First-principles data

With DFT-r2SCAN, we obtain for polar orthorhombic (Pca21) ZrO2 with Y on 6.25% of the cation sites and F on 3.12% of the anion sites (stress-free, one quasi-random Zr30Y2O62F2 cell, single domain, axis 1 the long one and 3 along the polarization as counted from fluorite) (remark: not checked against measurements) a d33 of -1.8 pm/V, a d31 of -3.6 pm/V, a d32 of -2.9 pm/V, a d15 of -3.8 pm/V, a d24 of 8.5 pm/V and a d33,f with in-plane substrate clamping, along c of -3.75 pm/V.